formula & case & functional & remark & Maxwellian-averaged ionization rate coefficient at an electron temperature of 2 eV [m³/s] & Maxwellian-averaged ionization rate coefficient at an electron temperature of 3 eV [m³/s] & Maxwellian-averaged ionization rate coefficient at an electron temperature of 5 eV [m³/s] & Maxwellian-averaged ionization rate coefficient at an electron temperature of 10 eV [m³/s] \\
\hline
gaseous CuCp(C2H4) & name: (cyclopentadienyl)(ethylene)copper & binary-encounter-Bethe (BEB) theory on Hartree-Fock orbitals with an ωB97M-V threshold & not checked against measurements; Hartree-Fock's electronic state may differ from DFT's & 1.1e-15 & 5.9e-15 & 2.8e-14 & 1.2e-13 \\
gaseous RuO2F2 & name: difluorodioxoruthenium & binary-encounter-Bethe (BEB) theory on Hartree-Fock orbitals with an ωB97M-V threshold & not checked against measurements; its ionization threshold is unsure; Hartree-Fock's electronic state may differ from DFT's & 3.3e-17 & 4.1e-16 & 4.1e-15 & 3.2e-14 \\